First-principles data

compound; symmetry; system; method; remark; result
ordered Hf0.5Zr0.5TiAs; Cmcm; -; LDA; doubtful: it includes the strain energy of another functional's geometry; formation energy -1.03 eV/atom
copper gold telluride CuAu2Te4; C2/m; -; PET-OMAD-S (machine-learned potential); without LO-TO splitting; highest zone-center phonon 165 cm-1
zirconium cobalt silicide ZrCoSi; Pnma; germanium dopant on a silicon site, 25% Ge-doped; HSE06; -; density of states within about 0.4 eV of the Fermi level 0.455 states/eV per atom
lanthanum nickel ruthenium germanide LaNiRuGe2; I-4m2; (100) facet, slab thickness = 12.2 Å; HSE06; -; density of states within about 0.2 eV of the Fermi level 0.283 states/eV per atom
K5SrNa2Ag4As4; P1; close pair; vdW-DF-C09; doubtful; net spin moment of the cell 0.000 μB
chalcocyanite (CuSO4); -; -; HSE12s; "not the ground state; doubtful"; calculated widest gap near the Fermi level 5.149 eV
ordered Cd0.2Hg0.2Zn0.6Te; Cm; -; HSE06; -; "lattice constant a 23.16 Å; lattice constant b 4.453 Å; lattice constant c 6.327 Å; density 6.069 g/cm³; mean distance to the nearest neighbour 2.697 Å; β of the conventional cell 105.9 °"
Ba2Ag3In4Ga; C222; Mg substituting for In (site 3 of 3), 1 in 12; PBEsol; -; density of states within about 0.4 eV of the Fermi level 0.541 states/eV per atom
MgSeO4; I-4; vanadium dopant on a selenium site, site fraction 1/8; r²SCAN; -; "lattice constant a 5.386 Å; lattice constant c 7.845 Å; mean distance from the doped site to its 4 nearest neighbours 1.700 Å; change in volume per atom 2.449 %"
ZrSSe; P63mc; Cl substituting for S, 1 in 8; DD-RSH-CAM; doubtful; "net spin moment of the cell 0.500 μB; largest spin moment on one atom 0.073 μB"
Ru-Co compound Ru2Co3; C2/m; -; r2SCAN+rVV10; doubtful: it includes the strain energy of another functional's geometry; formation energy 0.20 eV/atom
Co-Ru-Ag-Cu compound Co3RuAg6Cu6; Pm; -; r²SCAN; doubtful; volume 13.9 Å³/atom
cubic TiS2; Fd-3m; Ca substituting for Ti, 1 in 16; PET-OMat-S+D3(BJ) (machine-learned potential); -; substitution energy 1.39 eV
Ga6InP3Sb4; Cm; neutral phosphorus on the gallium site (site 3 of 6), 42-atom supercell; PBEsol; doubtful: the moment doesn't fit the electron count, so bands are partly filled on this k-mesh; "net spin moment of the cell 0.694 μB; largest spin moment on one atom 0.067 μB"
NbVMoSi2; Cmmm; -; HSE06; -; formation energy -0.56 eV/atom
Hg3S2Se; Cmc2_1; (010) facet, slab thickness = 7.3 Å; HSE06; -; calculated band gap 1.51 eV
Ti6GeSi2; P-62m; (10-10) facet, slab thickness = 17.8 Å; r²SCAN; -; work function 3.97 eV
CrTiSiN; R3m; (11-20) surface, 8.7 Å film; HSE06; doubtful: it includes the strain energy of another functional's geometry; surface energy 1.45 J/m2
La-Au-Cu-Ga compound LaAuCuGa2; P4/nmm; (110) facet, slab thickness = 8.7 Å; r2SCAN+rVV10; -; surface energy 1.34 J/m2
scandium nickel gallium germanide Sc2Ni4GaGe3; P-4m2; zinc dopant on a gallium site, site fraction 1/4; r2SCAN+rVV10; -; substitution energy 0.49 eV
La3Pt3P2; -; (001) film, about 8 Å thick (on the ordered crystal's own axes), with Au for the outermost Pt; optB86b-vdW; -; work function 4.04 eV
La-Y-Sc compound LaY2Sc2; -; (101) thin film, slab thickness of about 12 Å, indexed in the ordered cell, Sc atoms nearest the surface replaced with Lu; PBEsol; -; work function 3.05 eV
MgZn3S2Te2; Pm; Se substituting for S (next to 1 Mg and 3 Zn), 1 in 8; r²SCAN; -; "lattice constant a 6.704 Å; lattice constant b 4.102 Å; lattice constant c 7.264 Å; mean distance from the doped site to its 4 nearest neighbours 2.516 Å; change in volume per atom 0.968 %"
Sc3CoIn2; P4/mmm; (110) surface, 6.7 Å film; r2SCAN+rVV10; -; work function 4.04 eV
Sr-Zn-Al compound SrZn2Al6; P4/mmm; potassium dopant on a strontium site, site fraction 1/4; PBEsol; -; substitution energy 1.57 eV
vanadium hafnium molybdenum oxide V2HfMoO8; Cmm2; (010) facet, slab thickness = 10.0 Å; r²SCAN; -; magnetic moment 0.28 μB/atom
iron cobalt phosphide FeCoP4; P2/m; -; WC; -; "density of states within about 0.4 eV of the Fermi level 0.346 states/eV per atom; spin polarisation near the Fermi level 13.31 %; largest spin moment on one atom 0.178 μB"
Th2NSbO; -; (100) thin film, roughly 10 Å in thickness, outermost Th sites occupied by Hf; HSE06; -; calculated band gap 0.00 eV
hafnium tantalum boride HfTaB4; P6/mmm; (11-20) facet, slab thickness = 4.7 Å; r²SCAN; -; work function 4.73 eV
Ti-Pd-Cu compound Ti2PdCu2; P4/nmm; (110) facet, slab thickness = 6.7 Å; HSE06; doubtful: it includes the strain energy of another functional's geometry; surface energy 1.85 J/m2
rubidium zinc phosphide RbZnP; P-6m2; (11-20) facet, slab thickness = 10.1 Å; PBEsol; -; calculated smallest direct gap 1.180 eV
Pt-Ag-Cu compound PtAgCu2; I4/mmm; gold dopant on a copper site, site fraction 1/16; HSE06; -; substitution energy 0.31 eV